HgAl2Se2 [C2/m] / r²SCAN / volume 28.1 Å³ per atom
Tl2HfBr2I4 [No. 12] / PET-MAD-S 1.6 (machine-learned potential) / formation energy -1.24 eV per atom